Simulation summary

C16H28Co2N2O22P4 (P-1); r2SCAN+rVV10; G-modulus 12.3 GPa; Young's modulus 32.1 GPa; Poisson coefficient 0.30; crystal density 2.08 g/cc; bulk modulus under hydrostatic loading 22.8 GPa; universal anisotropy 3.6
NaFe2Mo2O8(OH)·H2O (Cm); r2SCAN+U shifted to the HSE06 gap; refractive index extrapolated to infinite wavelength 2.00; clamped-ion dielectric permittivity ε(∞) 3.99; refractive index at a wavelength of 589 nm 2.08; long-wavelength birefringence 0.098; birefringence Δn at 589 nm 0.112; E_onset (direct absorption, α = 1/μm) 2.86 eV
Mg2Hf2Zr (I4/mmm); r2SCAN meta-GGA; real part ε1 of the complex permittivity for 633 nm light -8.7; imaginary part of the dielectric function at 633 nm 23
AcFeTeO6 (P-31c); r2SCAN+U; net magnetization 0.00 μB per atom
BiTeO4 (C2/c); HSE06 hybrid DFT; calculated energy gap 0.00 eV
CuAu6Sb (P4/mmm), 121Sb Mössbauer spectrum; r2SCAN meta-GGA; Sb Mössbauer shift δ (w.r.t. InSb) -3.13 mm/s; Sb quadrupole coupling constant -5.59 mm/s; Vzz(Sb) 12.8 ×10²¹ V/m²; Sb quadrupolar asymmetry parameter ηQ 0.00
Y3Cu4Ge2Si2 (Immm); r2SCAN meta-GGA; plasma energy 3.15 eV; vF,rms 5.99 ×10⁵ m/s; interconnect figure of merit ρλ 31.3 ×10⁻¹⁶ Ω m²; smallest principal plasma frequency 2.39 eV; ħω_p (max) 3.88 eV; ρλ along the most favorable axis 22.7 ×10⁻¹⁶ Ω m²
LaMnGeO5 (P-1); r2SCAN+U; 4s orbital population per Ge atom (occupied states) 0.5; centroid of the occupied Ge 4s PDOS (E_VBM = 0) -7.81 eV; 4p orbital population per Ge atom (occupied states) 0.9; centroid of the occupied Ge 4p PDOS (E_VBM = 0) -4.88 eV; 2p orbital population per O atom (occupied states) 5.0; centroid of the occupied O 2p PDOS (E_VBM = 0) -3.15 eV
CsLi2UCl6 (C2/c); r2SCAN+U; net magnetization 0.30 μB per atom
La2Cu4GaSn3 (P-4m2); r2SCAN meta-GGA; 5d orbital population per La atom (occupied states) 2.3; mean energy of the filled lanthanum 5d states measured from the Fermi level -2.25 eV; 4f orbital population per La atom (occupied states) 0.2; mean energy of the filled lanthanum 4f states measured from the Fermi level -1.64 eV; 3d orbital population per Cu atom (occupied states) 9.7; mean energy of the filled copper 3d states measured from the Fermi level -3.28 eV
SrCaFe2As2F2 (P4mm); r2SCAN meta-GGA; pressure coefficient of the band gap dE_g/dP -24.6 meV/GPa; calculated bandgap volume deformation potential αV 1.68 eV; calculated volume deformation potential of the minimum direct band gap 2.34 eV; logarithmic volume derivative of the magnetic moment 0.48; bulk modulus under hydrostatic loading 68.4 GPa
Sr2Ag2Sn3 (Cmcm); r2SCAN meta-GGA; bulk resistivity times mean free path along the axis where the product is largest 47.6 ×10⁻¹⁶ Ω m²